{"formula": "K8Pd3H8", "sg": "C2/m", "xc": "r2SCAN shifted to the HSE06 gap", "refractive index at 589 nm (at 27° from c)": 2.48, "refractive index at 589 nm (along b)": 2.39, "refractive index at 589 nm (at 47° from a)": 2.72}
{"formula": "monoclinic Na3MgCo2O6", "sg": "C2", "xc": "r2SCAN+U shifted to the HSE06 gap", "refractive index at 589 nm (perpendicular to the ab plane)": 2.11, "refractive index at 589 nm (at 20° from b)": 2.40, "refractive index at 589 nm (at 20° from a)": 2.42}
{"formula": "tetragonal zinc selenate", "sg": "I-4", "xc": "r2SCAN shifted to the HSE06 gap", "refractive index at 589 nm (across c)": 1.64, "refractive index at 589 nm (along c)": 1.62}
{"formula": "triclinic C14H15N3O4", "sg": "P-1", "xc": "r2SCAN+rVV10 shifted to the HSE06 gap", "refractive index at 589 nm (at 13° from c)": 1.54, "refractive index at 589 nm (nearly perpendicular to the bc plane)": 1.91, "refractive index at 589 nm (at 23° from b)": 2.63}
{"formula": "trigonal InVSbF6", "sg": "P3", "xc": "r2SCAN+U+rVV10 shifted to the HSE06 gap", "refractive index at 589 nm (across c)": 1.89, "refractive index at 589 nm (along c)": 1.80}
{"formula": "C15H18O5", "sg": "P21", "xc": "r2SCAN+rVV10 shifted to the HSE06 gap", "refractive index at 589 nm (at 39° from c)": 1.54, "refractive index at 589 nm (along b)": 1.80, "refractive index at 589 nm (at 39° from a)": 2.09}
{"formula": "orthorhombic CaZn3O4", "sg": "Amm2", "xc": "r2SCAN shifted to the HSE06 gap", "refractive index at 589 nm (along a)": 2.00, "refractive index at 589 nm (along b)": 2.02, "refractive index at 589 nm (along c)": 1.99}
{"formula": "monoclinic Rb3LaSm2Te6", "sg": "C2/m", "xc": "r2SCAN+rVV10 shifted to the HSE06 gap", "refractive index at 589 nm (perpendicular to the ab plane)": 2.57, "refractive index at 589 nm (along b)": 2.85, "refractive index at 589 nm (along a)": 2.85}